Calculated properties

r2SCAN+rVV10 gives OH on α-quartz SiO$_2$(0001) with 9.7 F per nm² (coverage 0.70 per nm², intact) a minimum H-bond length, adsorbate O-H···F (H···acceptor distance) of 1.99 Å and a largest Δr(O–H) upon adsorption of 0.003 Å.
r2SCAN+rVV10 predicts that Ta(NtBu)(NEt2)3 adsorbed on Ge(100)-(2×1), with one OH and one H on each dimer, and every OH on the same side of the row (coverage 0.39 per nm², intact) (remark: at best metastable, as a reacted form is lower in r2SCAN+rVV10) has a d$_{min}$(H···N) for O-H···N hydrogen bonds donated by the surface of 1.80 Å, a largest Δr(Ta–N) upon adsorption of 0.027 Å and a largest Δr(C–N) upon adsorption of 0.012 Å.